{"compound": "NaHgF3", "space_group": "R3c, no. 161", "method": "r2SCAN+D3(BJ)-ATM", "formation enthalpy [eV per atom]": -2.15}
{"compound": "AlB2-type ScB2", "space_group": "P6/mmm", "system": "O substituting for B, 1 in 16", "method": "MACE-MPA-0 (machine-learned potential)", "substitution energy E_sub [eV]": -0.68}
{"compound": "LiCa2NSe", "space_group": "P4/mmm, no. 123", "system": "point defect O(N), substituted fraction x = 1/8", "method": "GAM", "remark": "doubtful: it includes the strain energy of another functional's geometry", "substitution energy E_sub [eV]": -3.35}
{"compound": "Ba2LaTaO6", "space_group": "C2/m, no. 12", "system": "point defect In(Ta), substituted fraction x = 1/4", "method": "r2SCANh", "remark": "doubtful: a hybrid seldom loses a moment, so this one has probably kept a false state from its start", "computed largest energy gap near the Fermi level [eV]": 4.432, "computed E_gap (HOMO-LUMO) [eV]": 0.000, "net spin magnetisation per cell [μ_B]": 0.000, "max. atomic spin moment ms [μ_B]": 0.078}
{"compound": "SnBr2", "space_group": "P63/m", "system": "(10-11) surface, 8.1 Å film", "method": "r2SCAN meta-GGA", "γ_surf [J m⁻²]": 0.09}
{"compound": "Co2Pt3Ni", "space_group": "P4/mmm, no. 123", "method": "LAK", "density of states N(E) averaged over approximately EF ± 0.4 eV [states/eV per atom]": 0.794, "spin polarisation in the vicinity of the Fermi level [%]": -65.86, "max. atomic spin moment ms [μ_B]": 2.244}
{"compound": "B3P2As", "space_group": "Pmm2", "method": "r2SCAN meta-GGA", "cell parameter a [Å]": 3.263, "b-axis length [Å]": 9.791, "c lattice constant [Å]": 4.617}
{"compound": "GaAlSe3", "space_group": "Cmc21", "system": "sheet, 2 layers", "method": "r2SCAN+D4", "computed direct band gap [eV]": 2.555}